low-cristobalite SiO₂(101) (single-silanol coverage: 4.9 nm⁻²), band of the Si-O stretch of OH bonded to Si (mixed with the bend of OH bonded to Si; motion of the slab's own bonds; 8 modes per cell) at the reacting site before the step O-H* + HfI4 → O-HfI3* + HI, 1.6 nm² cell
functional: r²SCAN+rVV10
remark: not checked against measurements
integrated IR absorption intensity per cell, polarised along the surface normal: 620 km/mol

gaseous Cr(OAc)3, name: tris(acetato)chromium
functional: ωB97M-V without VV10//ωB97X-D3(BJ)
remark: not checked against measurements
α_iso (static, electronic): 17.5 Å3

Al vacancy with added H near the amorphous Al₂O₃/amorphous InGaZnO₄ interface, 1.8 Å into the amorphous Al2O3 from interface 1
functional: HSE06 hybrid DFT
remark: one site in one model; shallow levels aren't counted; the passivant doesn't stay bonded at the defect; its depth differs with its charge
energetically favored charge state with the Fermi level at the top of the valence band of amorphous InGaZnO₄: 0.00 e
most stable charge state when E_F lies at the CBM of a-InGaZnO₄: -2 e

H-terminated Ge(110) (one H per top Ge) with 1.5 O per nm² adsorbed, reaction 1/2 O2(g) → O(surface), 1.36 nm² cell
functional: r²SCAN+rVV10
remark: this method missed its lab check on metals
mean reaction energy between zero coverage and this coverage: -2.65 eV
mean differential reaction energy over the coverage step from 0.7 per nm² to this coverage: -2.74 eV

diamond cubic silicon, carbon-aluminum pair (Cᵢ–Al_Si), net spin 0 μB at charge +1 and 1 μB at charge 0, in a metastable form at charge 0
functional: HISS
remark: it has rearranged away from the named sites; the same atoms are lower as another defect; such values missed their lab check
vertical optical emission energy, conduction band to defect, charge +1 before capture: 0.58 eV
optical ionization energy (vertical) for electron detrapping from charge 0: 0.70 eV
vertical optical emission energy, defect to valence band, charge 0 before capture: 0.72 eV
vertical photoionization energy for hole emission from charge state +1: 0.84 eV

GaAs:Ca (F-43m, [Ca] = 1.4×10²¹ cm⁻³, 6.25% of the Ga sublattice), periodic array of neutral dopants, at the undoped r2SCAN lattice, no spin-orbit coupling
functional: LAK on r²SCAN geometries
remark: the same calculation in HSE06 missed its lab check
doping-induced increase in optical bandgap: 0.527 eV

wz-AlN:Zn,Si with 16.7% Zn and 16.7% Si as percentages of all cation sites, (0001) film at -1% biaxial strain, one quasi-random Al32Zn8Si8N48 cell, uniform polarization reversal through the layered hexagonal structure
functional: r²SCAN+rVV10
mean anion shift relative to the cation sublattice: 1.240 Å
path-averaged effective charge of an anion: -2.94 e

clean β-Si₃N₄(101̄0) surface, C atom (in C6H17HfN3; bonded to 3 H and N; 4.6 Å above the adsorbate-free surface's top heavy atom; one of 3 alike) of reacted Hf(NMe2)4 (split into C6H17HfN3 (on N and Si), H (on N) and C2H6N (on Si)), coverage 0.76 per nm²
functional: r²SCAN+rVV10
remark: other products may be lower
carbon–hydrogen bond length: 1.10 Å
carbon–nitrogen bond length: 1.45 Å

CH₂OH* on Ir(211) at an acac precoverage of 1.6 nm⁻², 1.82 nm² cell, acac: acetylacetonate
functional: RPBE//rev-vdW-DF2
remark: the same calculation in rev-vdW-DF2 missed its lab check on clean surfaces; an adsorbed state may be short-lived; the layer has a lower arrangement that the search missed; the search may have missed a lower arrangement of the layer; the clean surface's cell may differ in width
adsorption energy relative to that on the clean surface (positive = destabilized): 0.12 eV

polar orthorhombic hafnium oxide (space group Pca2₁, No. 29), zirconium-zirconium pair (ZrHf–ZrHf), charge -1, spin 1/2, about C1 symmetry, nucleus: Hf with 7 O at 2.04 to 2.27 Å, 3.52 Å from the atom with the most spin
functional: HSE06 hybrid DFT
remark: hardly checked against measurements for such a metal; the electron may be partly the host's own; the isotropic part lacks core polarization
smallest-magnitude principal value of the ¹⁷⁷Hf hyperfine tensor: 11.0 MHz
¹⁷⁷Hf principal hyperfine coupling constant (middle by magnitude): 11.4 MHz
¹⁷⁷Hf principal hyperfine coupling constant (largest in magnitude): 12.2 MHz

cubic gallium phosphide, copper-on-gallium substitution (CuGa), charge -1, spin 1/2, about C1 symmetry, nucleus: Ga with 4 P at 2.34 to 2.37 Å, 3.87 Å from the atom with the most spin
functional: r²SCAN on HSE06 geometries
remark: the isotropic part lacks core polarization; in a test radical the isotropic part was over 25% off the all-electron value
isotropic hf interaction constant a of ⁶⁹Ga: -28.5 MHz
anisotropic part (A∥ − a_iso)/2 of the ⁶⁹Ga hyperfine interaction: -0.93 MHz

β-Ga2O3 (space group C2/m), Sr on Ga's site, charge 0, spin 1/2, on the Ga site with 6 O at a mean 2.00 Å, about C1 symmetry, nucleus: Ga with 6 O at 1.93 to 2.06 Å, 4.1 Å from the atom with the most spin
functional: r²SCAN on HSE06 geometries
remark: a lower, rearranged state exists
e²qQ/h for ⁶⁹Ga: 17.5 MHz
N↑ − N↓ in the atom's Voronoi cell: 0.001 electrons

monoclinic zirconia (space group P2₁/c, No. 14), vacancy-tantalum pair (VO–TaZr), charge 0, spin 1/2, on the O site with 4 Zr at a mean 2.21 Å, about C1 symmetry, nucleus: Zr with 7 O at 2.04 to 2.27 Å, 3.58 Å from the atom with the most spin
functional: HSE06 hybrid DFT
remark: hardly checked against measurements for such a metal; the isotropic part is numerically unsure by about 3 MHz; the isotropic part lacks core polarization
⁹¹Zr isotropic hyperfine coupling constant: -5.62 MHz

Ni₂Al₃ (space group P3̄m1, No. 164), calcium diffusion via vacancies, on Ni's site, paired with a vacancy of Ni
functional: r2SCAN meta-GGA
remark: not checked against measurements; the host rearranges differently round the pair and the lone vacancy; in the lowest pair an atom of Al has filled the Ni vacancy and left its own site empty
solute–vacancy binding energy (positive = attractive): 2.75 eV

amorphous InZnO_x (In/Zn = 1/5), Zn atom (bonded to 4 O; 2.61 Å from the defect) at interstitial H (charge -1; as H on metal; nearest metals Zn at 1.7 Å, Zn at 1.7 Å, Zn at 2.6 Å, In at 2.6 Å and In at 3.3 Å)
functional: LAK on r²SCAN geometries
remark: such values missed their lab check; a learned potential made the glass; usually not the lowest form at this charge
⁶⁷Zn quadrupolar coupling constant C_Q: 18.9 MHz

ordered Mg₀.₂₅Zn₀.₇₅Se (space group P4̄3m, No. 215), zirconium-on-magnesium substitution (ZrMg), an ordered alloy, with the pure elements as reservoirs
functional: HSE06 hybrid DFT
remark: a hybrid suits this metal reservoir poorly; not checked against measurements
ΔH_f (E_F = E_VBM + E_g/2): 0.89 eV
equilibrium charge state for a mid-gap Fermi level: 2 e
defect formation energy at the valence band maximum (q = +2): -1.75 eV
defect formation energy at the valence band maximum (q = +1): -0.27 eV
defect formation energy at the valence band maximum (q = 0): 2.15 eV